First-principles data

## monoclinic ZrO₂, O-site Cl adjacent to Zr-site Ga, charge -1, spin 1/2, on the O site with 3 Zr at a mean 2.09 Å, about C1 symmetry, nucleus: Zr with 7 O at 2.05 to 2.30 Å, 5.64 Å from the atom with the most spin
DD-PBE0 on HSE06 geometries results
remark: hardly checked against measurements for such a metal; this charge is never the stable one; the orbital term is left out, and may be large; the isotropic part lacks core polarization
axial ⁹¹Zr hyperfine coupling b (A∥ = a + 2b): 0.41 MHz

## ZrHfO₄ (space group No. 7), Hf-site Sr adjacent to Hf-site Sr, polar orthorhombic phase, Hf and Zr in alternate (001) planes, charge -1, spin 1/2, about C1 symmetry, nucleus: Zr with 7 O at 2.03 to 2.38 Å, 2.11 Å from the atom with the most spin
DD-PBE0 on HSE06 geometries results
remark: this charge is never the stable one; the isotropic part lacks core polarization
axial ⁹¹Zr hyperfine coupling b (A∥ = a + 2b): 0.78 MHz